We ran r2SCAN meta-GGA on HfFe4Pt (F-43m) and found that its magnetic moment is 1.61 μB/atom.

We ran r2SCAN+U on triclinic Li3Mn3Ti2O10 (P-1, no. 2) and found that its magnetic moment is 0.00 μB/atom.

We ran r2SCAN+U+rVV10 on monoclinic InCrI6 (C2, no. 5) and found that its magnetic moment is 0.00 μB/atom.

When HfMoCo4 (F-43m) is calculated with r2SCAN meta-GGA, the magnetic moment is 1.25 μB/atom.

We ran r2SCAN meta-GGA on tetragonal FePd2Zn (P4/mmm, no. 123) and found that its magnetic moment is 0.89 μB/atom.

When tetragonal SrEuNiO2Br2 (I4mm, no. 107) is calculated with r2SCAN+U, the magnetic moment is 0.00 μB/atom.

When tetragonal Yb(NH2)2 (I41/amd, no. 141) is calculated with r2SCAN meta-GGA, the magnetic moment is 0.02 μB/atom.

We ran r2SCAN meta-GGA on tetragonal Mg4HfAg5 (P4/mmm, no. 123) and found that its magnetic moment is 0.07 μB/atom.